First-principles data

Formula & Symmetry & Functional & Density of states within about 0.4 eV of the Fermi level [states/eV per atom] & Spin polarisation near the Fermi level [%] & Largest spin moment on one atom [μB] \\
\hline
titanium aluminum tantalum oxide TiAlTa₂O₈ & P2, #3 & DFT (r2SCAN) & 0.195 & 72.85 & 0.730 \\